zircon-type HfSiO4, Si_Hf-Va_O associate, charge -1, spin 1/2, about C1 symmetry, nucleus: O with 2 Si at 1.67 to 1.76 Å and 1 Hf at 2.23 Å, 1.76 Å from the atom with the most spin
functional: r²SCAN on HSE06 geometries
remark: in a test radical the isotropic part was over 25% off the all-electron value
¹⁷O isotropic hyperfine coupling constant: -13.6 MHz
¹⁷O anisotropic hfi parameter (A∥ − a)/2: -4.76 MHz

periclase (MgO), B_Mg-Va_O associate, charge +2, spin 1/2, about Cs symmetry, nucleus: O with 6 Mg at 2.06 to 2.17 Å, 3.67 Å from the atom with the most spin, mean of 2 alike
functional: PBEsol on HSE06 geometries
¹⁷O isotropic hyperfine coupling constant: -17.6 MHz
¹⁷O anisotropic hfi parameter (A∥ − a)/2: -2.61 MHz
eQV_zz/h at the ¹⁷O nucleus: -0.65 MHz
spin density integrated over the atom's Voronoi cell: 0.019 electrons

alpha-Al2O3 [R-3c], Mg on Al's site next to Zn on Al's site, charge +1, spin 3/2, about C1 symmetry, nucleus: O with 3 Al at 1.84 to 1.96 Å and 1 Zn at 1.93 Å, 6.58 Å from the atom with the most spin
functional: HSE06
¹⁷O isotropic hyperfine coupling constant: -8.81 MHz
¹⁷O anisotropic hfi parameter (A∥ − a)/2: -9.84 MHz
eQV_zz/h at the ¹⁷O nucleus: -4.73 MHz
asymmetry parameter η: 0.62
spin density integrated over the atom's Voronoi cell: 0.173 electrons
s-projected spin magnetization within the atom's PAW sphere: 0.005 electrons

monoclinic HfO2 [P21/c], S on O's site next to Ta on Hf's site, charge -1, spin 1, on the O site with 3 Hf at a mean 2.08 Å, about C1 symmetry, nucleus: O with 3 Hf at 2.12 to 2.24 Å and 1 Ta at 2.24 Å, 2.24 Å from the atom with the most spin
functional: HSE06
¹⁷O isotropic hyperfine coupling constant: 1.30 MHz
¹⁷O anisotropic hfi parameter (A∥ − a)/2: -1.94 MHz
eQV_zz/h at the ¹⁷O nucleus: -1.66 MHz
asymmetry parameter η: 0.14
spin density integrated over the atom's Voronoi cell: 0.069 electrons
integrated p spin density inside the atomic PAW sphere: 0.012 electrons

α-quartz GeO2, F_O-Y_Ge associate, charge -1, spin 1/2, about C1 symmetry, nucleus: O with 2 Ge at 1.74 to 1.79 Å, 1.79 Å from the atom with the most spin
functional: r²SCAN on HSE06 geometries
remark: this charge is never the stable one; in a test radical the isotropic part was over 25% off the all-electron value
¹⁷O isotropic hyperfine coupling constant: -98.3 MHz
¹⁷O anisotropic hfi parameter (A∥ − a)/2: -24.9 MHz

low quartz (SiO2), Al_Si-Li_i associate, charge +1, spin 1/2, about C1 symmetry, nucleus: O with 1 Si at 1.69 Å and 1 Al at 1.82 Å, with the most spin
functional: PBEsol on HSE06 geometries
remark: HSE06, which gave the structure, may spread the hole too far
¹⁷O isotropic hyperfine coupling constant: -16.7 MHz
¹⁷O anisotropic hfi parameter (A∥ − a)/2: -68.3 MHz
eQV_zz/h at the ¹⁷O nucleus: -5.85 MHz
spin density integrated over the atom's Voronoi cell: 0.457 electrons

monoclinic ZrO2 [P21/c], Hf on Zr's site next to Y on Zr's site, charge +1, spin 1, about C1 symmetry, nucleus: O with 2 Zr at 2.01 to 2.14 Å and 1 Y at 2.17 Å, 2.83 Å from the atom with the most spin
functional: DD-PBE0 on HSE06 geometries
¹⁷O isotropic hyperfine coupling constant: -3.50 MHz
¹⁷O anisotropic hfi parameter (A∥ − a)/2: -3.20 MHz
eQV_zz/h at the ¹⁷O nucleus: -0.80 MHz
spin density integrated over the atom's Voronoi cell: 0.041 electrons

ordered Hf0.5Zr0.5O2 [#7], Al_Hf-Y_Zr associate, polar orthorhombic phase, Hf and Zr in alternate (001) planes, charge -1, spin 1/2, about C1 symmetry, nucleus: O with 2 Hf at 2.02 to 2.22 Å and 1 Zr at 2.18 Å, 2.59 Å from the atom with the most spin
functional: DD-PBE0 on HSE06 geometries
remark: this charge is never the stable one
¹⁷O isotropic hyperfine coupling constant: -14.4 MHz
¹⁷O anisotropic hfi parameter (A∥ − a)/2: -13.4 MHz
eQV_zz/h at the ¹⁷O nucleus: 1.71 MHz
spin density integrated over the atom's Voronoi cell: 0.077 electrons